crystal	symmetry	case	theory	result
SnMg₂SiN₄	I-42m	-	r2SCAN	lattice constant a 4.511 Å; lattice constant c 9.483 Å; density 4.327 g/cm³; mean distance to the nearest neighbour 1.881 Å; shortest distance from N to its first shell of neighbours 1.766 Å; longest distance from N to its first shell of neighbours 1.766 Å
Al₃MgBa	I-4m2	-	r2SCAN	lattice constant a 4.626 Å; lattice constant c 11.78 Å; density 3.195 g/cm³; mean distance to the nearest neighbour 2.910 Å; shortest distance from Ba to its first shell of neighbours 3.537 Å; longest distance from Ba to its first shell of neighbours 3.745 Å
Al₅GaSbAs₅	P3m1	(0001) in-plane biaxial strain of -1.5%	HSE06	lattice constant a 4.003 Å; lattice constant c 20.23 Å; density 4.147 g/cm³; mean distance to the nearest neighbour 2.464 Å; shortest distance from Ga to its first shell of neighbours 2.459 Å; longest distance from Ga to its first shell of neighbours 2.467 Å
Ru₂SrGeAs	I4mm	-	r2SCAN	lattice constant a 4.255 Å; lattice constant c 10.61 Å; density 7.558 g/cm³; mean distance to the nearest neighbour 2.608 Å; mean distance from Ge to its 4 nearest neighbours 2.429 Å